First-principles data

Formula; Space group; System; Functional; Thermoelectric power at 900 K and a carrier density of 1e+18 cm⁻³ [uV/K]; Thermoelectric power at 900 K and a carrier density of 1e+19 cm⁻³ [uV/K]; Thermoelectric power at 900 K and a carrier density of 1e+20 cm⁻³ [uV/K]; Thermoelectric power at 900 K and a carrier density of 1e+21 cm⁻³ [uV/K]
PbZnCa; P63mc; p-type carriers; HSE06+SOC; -55; -55; -50; 26
TaCu3Se2S2; Cmm2; conduction electrons; HSE06+SOC; -747; -548; -350; -154